Calculated properties

* F-terminated α-cristobalite SiO$_2$(101) (4.9 F nm⁻²), etch step (*O)3SiF + HF(g) + NH3(g) → (*O)2SiF2 + *OH + NH3(g) (HF breaking the Si-O back bond, with NH3 as the proton's relay), 1.63 nm² supercell: HSE06-D3(BJ)//r2SCAN+rVV10 with a CCSD(T) cluster correction (remark: r2SCAN+rVV10 missed its lab check on barriers; a higher saddle may lie on the way; the saddle covers only a later part of the step; the saddle covers only part of the step) energy barrier for the back reaction from the adsorbed product complex 0.55 eV